Compound, Case, Functional, Remark, Result
"hydroxylated bixbyite In2O3(111), with 3.4 bridging OH per nm²", "C atom (in C2H5S; bonded to 3 H and C) of the adsorbed product of the step OH* + EtSH → SEt* + H2O, coverage 0.56 per nm²", r2SCAN ΔSCF on r2SCAN+rVV10 geometries, "its lab check passed, but had no case like this; the product may have lower forms", carbon 1s ionisation energy referred to the adsorbate-free surface's vacuum level after calibration against a single measured line 289.18 eV
gas-phase reaction Al(NiPr2)3 → Al(NiPr2)2 + NiPr2, -, ωB97M(2)//PBE0-D3(BJ), not checked against measurements, "bond dissociation enthalpy, ΔH_298 368.3 kJ mol⁻¹"
bare Ir(111) slab, "C atom (bonded to 3 H and N; one of 8 alike) of intact adsorbed Sn(NMe2)4, areal coverage of 0.98 per square nanometer", r2SCAN on r2SCAN+rVV10 geometries, "partly dissociated, with a bond stretched by over 18%; at best metastable, as a reacted form is lower", ground-state Bader charge of C 0.36 e; range of initial-state C 1s core-level shifts among like atoms (max − min) 0.44 eV
tetragonal (P4mm) PbTiO₃(001) sandwiched between short-circuited Pd(001) electrodes, "17 cation planes thick, ending in PbO, fcc Pd strained to fit the film, abrupt single-domain model", r2SCAN+rVV10, this method missed its lab check; includes any change in the interface's bonding, "ΔΦB for electrons (P away from electrode − P toward electrode) 0.79 eV; n-type Schottky barrier shift for P away from the electrode relative to P toward it, rescaled to a thick ferroelectric layer 0.90 eV; λ_eff of the electrode/film interface 0.043 Å"
gaseous Mn(allyl)2, name: bis(allyl)manganese, binary-encounter-Bethe (BEB) theory on Hartree-Fock orbitals with an ωB97M-V threshold, not checked against measurements; Hartree-Fock's electronic state may differ from DFT's; a ground state's spin is unsure, total EI cross section (8 eV) 0.385 Å²; total EI cross section (10 eV) 1.12 Å²; total EI cross section (12 eV) 2.05 Å²; total EI cross section (15 eV) 3.68 Å²; total EI cross section (20 eV) 7.19 Å²; total EI cross section (30 eV) 12.5 Å²
low-density amorphous InGaZnO₄ (5.24 g/cm³), "In atom (bonded to 5 O; 3.54 Å from the defect) at interstitial H (charge -1; as H on metal; nearest metals Ga at 1.6 Å, In at 2.7 Å, Ga at 2.7 Å, Ga at 2.9 Å and Zn at 2.9 Å)", r2SCAN meta-GGA, "such values missed their lab check, which had only other elements; a learned potential made the glass; usually not the lowest form at this charge; the sign means little, as η is near 1", ¹¹⁵In nuclear quadrupole coupling constant (C_Q) -87 MHz; EFG tensor asymmetry 0.92
gaseous InMe(vinyl), name: methyl(vinyl)indium, ωB97M-V//ωB97X-D3(BJ), not checked against measurements, IP_vert 6.95 eV; IE_ad 5.89 eV; EA_v 0.91 eV; AEA 1.40 eV; anion vertical detachment energy 1.68 eV
Ru(C2H5)Cp(CO)2 adsorbed on Ru(0001) precovered with 3.8 NH per nm², surface cell area 1.59 nm², r2SCAN+rVV10//rev-vdW-DF2, the same calculation in rev-vdW-DF2 missed its lab check on clean surfaces, binding energy to the surface (negative if bound) -2.76 eV; ΔE_ads relative to the clean surface (positive = weaker adsorption) 0.56 eV